{"formula": "YScCu", "sg": "I4mm", "case": "(110) surface, 9.4 Å film", "xc": "DFT-PBEsol", "calculated energy gap [eV]": 0.00}
{"formula": "CaVAs2O8", "sg": "#12", "xc": "MACE-MPA-0 (machine-learned potential)", "lowest zone-center optical phonon frequency (negative if imaginary) [cm⁻¹]": 39.71}